trigonal Fe2O6Ti (P312) (element: Fe) was studied in r2SCAN, calibrated, where its Mössbauer isomer shift (IS) of iron-57 equals 0.15 mm/s.

triclinic O4V3 (P-1) was studied in r2SCAN+U, where its volume equals 10.4 A^3/atom.